Computed values

With r²SCAN, we obtain for a Zn atom (bonded to 4 O at 1.89 to 1.99 Å) in amorphous InGaZnO₄ (a-InGaZnO₄) (undefected host, quenched structure no. 6) (remark: such values missed their lab check; a learned potential made the glass) a quadrupole coupling C_Q of ⁶⁷Zn of -18.0 MHz and a field-gradient asymmetry η of 0.83.
With ωB97X-D3(BJ), we obtain for gaseous RuH(CO)3⁺ (singlet, cation of: tricarbonylhydridoruthenium) a zero-point energy of 0.931 eV, a lowest harmonic wavenumber of 81 cm-1 and a highest harmonic wavenumber of 2317 cm-1.
Calculations on a Zn atom (bonded to 4 O; 3.44 Å from the defect) at an O vacancy holding one H (charge -1; as H on metal; the missing O was bonded to 1 In, 1 Ga and 2 Zn; nearest metals Zn at 2.0 Å, In at 2.1 Å, Zn at 2.3 Å, Ga at 2.4 Å and Zn at 2.9 Å) in amorphous oxide with a metal composition of In:Ga:Zn = 5:1:6 with r²SCAN (remark: such values missed their lab check; a learned potential made the glass; it may ionize in a larger cell; metals trap two of the electrons, and in HSE06 such forms are almost never as stable as charge +1; the sign means little, as η is near 1) yield a quadrupole coupling C_Q of ⁶⁷Zn of -25.1 MHz and a field-gradient asymmetry η of 1.
Calculations on substitutional zirconium on the aluminum site in sapphire (aluminum(III) oxide) with r²SCAN with HSE06 band edges (remark: less sure for a partly filled d or f shell; the host's gap may be too narrow; this method missed its lab check) yield a transition level above valence band (+1/0) of 6.26 eV, a transition level below conduction band (+1/0) of 1.85 eV, a transition level above valence band (0/-1) of 7.45 eV and a transition level below conduction band (0/-1) of 0.66 eV.
With ωB97M-V//ωB97X-D3(BJ), we obtain for gaseous Ir(MeCp) (name: (methylcyclopentadienyl)iridium) a change in the cation's energy on relaxing from the neutral's geometry of -0.26 eV and a change in the anion's energy on relaxing from the neutral's geometry of -0.14 eV.
With PBE0-D3(BJ), we obtain for gaseous TiCl4(OMe2) a dipole moment of 4.75 D, a HOMO energy of -8.73 eV, a computed HOMO-LUMO gap of 5.32 eV, a zero-point energy of 232.0 kJ/mol, a standard entropy at 298 K of 465 J/(mol K) and a harmonic wavenumber of the strongest infrared band of 481 cm-1.
With ωB97M-V/SMD//B3LYP-D4, we obtain for the second transition state in the aqueous cleavage of the Si-O bond of Si(OH)3-OAl(OH)3⁻ (a cluster model of a silicate of Al) by OH⁻ (3 further explicit waters, etchant at 1 mol/L, associative path; at this point: H transfer) (remark: continuum solvation is poor at so high a charge) a Si-O Wiberg bond order (bond to the leaving group) of 0.44, an intrinsic atomic orbital charge on the central Si of 1.85 e and an intrinsic atomic orbital charge on the leaving O of -0.96 e.
With transition-state theory on HSE06-D3(BJ)//r²SCAN+rVV10, we obtain for the etch step (*O)2SiF2 + H2O(g) → (*O)SiF2(OH) + *OH (H2O breaking the Si-O back bond) on α-quartz SiO₂(0001) with 9.7 Q2 silanols (OH groups) per nm² (in-plane supercell area: 1.44 nm2) (remark: r2SCAN+rVV10 missed its lab check on barriers) a log10 of the rate of crossing the barrier in s⁻¹ (from the gas at 1 Torr, per free site, 250 °C) of -5.8, a log10 of the rate of crossing the barrier in s⁻¹ (from the gas at 1 Torr, per free site, 600 °C) of -2.7, a log10 of the rate constant of crossing the barrier in s⁻¹ (from the adsorbed state, 25 °C) of -11.7, a log10 of the rate constant of crossing the barrier in s⁻¹ (from the adsorbed state, 250 °C) of -1.8 and a log10 of the rate constant of crossing the barrier in s⁻¹ (from the adsorbed state, 600 °C) of 3.5.
With transition-state theory on ωB97M-V//r²SCAN+rVV10, we obtain for the reaction Si(nPr)(OMe)3 → Si(nPr)(OMe)2* + OMe* (with further changes of bonds; Si(nPr)(OMe)3 = trimethoxy(propyl)silane) on a-HfO₂ slab with 6.7 surface OH per nm² (1.19 nm² surface unit cell, gas-phase pressure of 10 Pa) (remark: r2SCAN+rVV10 missed its lab check on sticking probabilities; a lower path may exist; one patch of a glass that a learned potential made; with estimated vibrations) a log10 of the rate constant of the reaction from the adsorbed state in s⁻¹ (250 °C) of 1.7.
With r²SCAN, we obtain for the 19 non-hydroxyl O atoms (those within 4 Å of the defect) at an O vacancy holding two H (charge +2; as one H on metal and a hydroxyl; the missing O was bonded to 3 In and 1 Zn; nearest metals Zn at 1.9 Å, In at 2.1 Å, In at 2.2 Å, In at 2.4 Å and In at 3.6 Å) in amorphous In-Ga-Zn oxide (In:Ga:Zn = 4:1:1) (remark: not checked against measurements; a learned potential made the glass; without the cell's charged background, about 0.2 eV higher per unit of positive charge) a mean initial-state O 1s binding-energy shift (relative to the same atoms without the defect) of 0.19 eV.
With r²SCAN+rVV10//rev-vdW-DF2, we obtain for HCN(a) → CN(a) + H(a) on the Ir(111) facet (remark: the same calculation in rev-vdW-DF2 missed its lab check) an activation barrier from the adsorbed reactant of 1.06 eV and an energy of the transition state relative to the gas-phase reactant of -0.60 eV.
Calculations on the transition state of the gas-phase ligand exchange Pt(acac)2 + SiH2Cl2 → Pt(acac)Cl + SiH2ClOC(CH3)(CHC(CH3)(O)) (singlet path, step 1 of 2; acac: acetylacetonate) with ωB97X-D3(BJ) yield a Si-O distance (bond that the reaction forms) of 2.07 Å and a Si-O Mayer bond order (bond that the reaction forms) of 0.38.
Calculations on the reaction Si2Cl6* → 2 SiCl3* on Ni/Si-terminated NiSi(111) precovered with 2.6 Si per nm² (1.16 nm² cell) with harmonic transition-state theory on rev-vdW-DF2 (remark: this method missed its lab check on clean surfaces' barriers; only an estimate, as no saddle converged; may be too fast, as any rise to the separated fragments isn't counted) yield a log10 of the forward rate constant in s⁻¹ (200 °C) of 1.2, a log10 of the forward rate constant in s⁻¹ (300 °C) of 3.4, a log10 of the forward rate constant in s⁻¹ (400 °C) of 4.8 and a log10 of the reaction probability per collision from the gas (300 °C) of -9.3.
With optB88-vdW//rev-vdW-DF2, we obtain for C₂H₄_ad → 2 CH₂_ad on Ru(0001) (remark: the same calculation in rev-vdW-DF2 missed its lab check) an activation barrier from the adsorbed reactant of 1.02 eV and an energy of the transition state relative to the gas-phase reactant of -0.26 eV.
Calculations on O on N's site in BN (space group F-43m) (charge -1) with r²SCAN (remark: such values missed their lab check, which had only other elements) yield an initial-state B 1s binding-energy shift from the perfect crystal (mean over 3 atoms 1.5 Å from the defect's centre) of 0.30 eV, an initial-state B 1s binding-energy shift from the perfect crystal (one atom 2.3 Å from the defect's centre) of -2.36 eV, an initial-state B 1s binding-energy shift from the perfect crystal (one atom 3.8 Å from the defect's centre) of -2.06 eV and an initial-state B 1s binding-energy shift from the perfect crystal (mean over 2 atoms 5.5 Å from the defect's centre) of -0.92 eV.
Calculations on the first transition state in the aqueous cleavage of the Si-N bond of Si(OH)3-NH2 (a cluster model of silicon nitride) by acetic acid (3 further explicit waters, etchant at 1 mol/L, associative path; at this point: Si-O forms) with B3LYP-D4/C-PCM yield a Si-N distance (bond to the leaving group) of 1.822 Å, a magnitude of the imaginary frequency of 35 cm-1, a Si-O distance (forming bond) of 2.840 Å and an angle between the forming bond and the bond to the leaving group of 171 degrees.
Calculations on a pair of neutral Nb and Ru atoms in vacuum (lowest state found, V(r)/(Z_1Z_2e²/4πε_0r)) with scalar-relativistic r²SCAN (remark: not checked against measurements) yield a screening function (1.3 Å apart) of 0.00167, a screening function (1.4 Å apart) of 0.000918, a screening function (1.5 Å apart) of 0.000409, a screening function (1.6 Å apart) of 7.16e-05, a screening function (1.8 Å apart) of -0.000264 and a screening function (2 Å apart) of -0.000352.
With RPBE//rev-vdW-DF2, we obtain for the reaction SiH4* + Cl* → SiH3* + HCl* on Co/Si-terminated CoSi(100) precovered with 8.5 Cl per nm² (1.17 nm² cell) (remark: the barrier may be too high, as the path starts above the reactants' lowest state; the surface itself rearranges; the layer rearranges into a higher form than its reference, and a lower one may exist; it binds differently on the clean surface) an energy of the transition state less that on the clean surface, both relative to the gas of 4.55 eV.
With rev-vdW-DF2 on r²SCAN+rVV10 geometries, we obtain for one CO2 molecule in a-C:H with 36 at.% H (modeled as C₉₆H₅₄) (bottleneck in one amorphous cell, ringed by 17 C atoms, centred 1.46 Å from the closest atom of the unperturbed matrix, shortest contact d(O–H) = 1.98 Å) (remark: not checked against measurements; the glass is a bond-switching model; for the intact gas, which may also react with the glass) a barrier to permeation (highest point of the easiest path through the glass, relative to the free gas) of 1.96 eV and a barrier to diffusion (highest point of the easiest path through the glass, relative to the lowest site) of 2.10 eV.
Calculations on CH₃C(ads) on Mo₅Si₃(110) with Si termination with optB88-vdW//rev-vdW-DF2 (remark: the same calculation in rev-vdW-DF2 missed its lab check) yield a formation energy (against CH4(g) and H2(g)) of 1.36 eV.
With r²SCAN+rVV10, we obtain for MoF6 adsorbed on amorphous WO₃ with 4.1 OH/nm² (model of the native oxide on W) (1.46 nm² periodic slab model) (remark: one patch of a glass that a learned potential made) a shortest distance from the molecule's F to the surface's H of 1.83 Å and a net Bader charge of the adsorbed molecule of -0.01 e.
With harmonic transition-state theory on optB88-vdW//rev-vdW-DF2, we obtain for the reaction NH* + O* → OH* + N* on Si-terminated tetragonal WSi2(112) (remark: the same calculation in rev-vdW-DF2 missed its lab check on barriers; the surface itself rearranges) a log10 of the forward rate constant in s⁻¹ (200 °C, per site at unit coverages) of 6.5, a log10 of the forward rate constant in s⁻¹ (300 °C, per site at unit coverages) of 7.7 and a log10 of the forward rate constant in s⁻¹ (400 °C, per site at unit coverages) of 8.5.
Calculations on indium monophosphide (InP) (space group F4̄3m) (uniaxial deformation normal to the (100) planes, Poisson effect suppressed) with r²SCAN yield a strain energy (at 1.2% tensile strain) of 1.2 meV/atom, a strain energy (at 3% tensile strain) of 7.0 meV/atom, a strain energy (at 6% tensile strain) of 27.3 meV/atom, a strain energy (at 9% tensile strain) of 59.8 meV/atom, a strain energy (at 12% tensile strain) of 103.6 meV/atom and a strain energy (at 15% tensile strain) of 157.4 meV/atom.
With r²SCAN, we obtain for oxygen at a substitutional site in diamond-cubic germanium (at the experimental lattice parameters, charge state -2) a Bader charge of Ge (mean over 2 atoms 2.0 Å from the defect's centre) of 0.60 e, a Bader charge of Ge (one atom 2.4 Å from the defect's centre) of 0.11 e, a Bader charge of Ge (one atom 2.5 Å from the defect's centre) of 0.08 e, a Bader charge of Ge (mean over 2 atoms 3.6 Å from the defect's centre) of -0.02 e, a Bader charge of Ge (mean over 2 atoms 3.7 Å from the defect's centre) of -0.03 e and a Bader charge of Ge (mean over 3 atoms 3.8 Å from the defect's centre) of -0.01 e.